| formula | symmetry | case | method | cell volume per atom [Å^3/atom] |
|---|---|---|---|---|
| hexagonal ZnAuHf | P-6m2, #187 | - | r2SCAN | 17 |
| orthorhombic Sn3Pt3Zr2Hf | Amm2, #38 | - | PBEsol | 19 |
| rhombohedral BiFeLa3 | R3m, #160 | ε_biax = +2% in the (0001) plane | HSE06 | 30 |
| tetragonal NOClF4 | I4cm, #108 | pressure: 4.5 GPa | PBEsol+D3(BJ) | 12 |